Calculated properties

crystal	space group	theory	density of states within about 0.2 eV of the Fermi level [states/eV per atom]
NbIrCo	P63/mmc	AM05	0.771
GaBSbAs	Pmm2, orthorhombic	v2-sregTM	0.036